DFT results

With PET-OMat-S (machine-learned potential), we obtain for the (110) surface of Ti2VSn (P4/mmm) (4.7 Å film) a surface energy σ of 1.4 J/m2.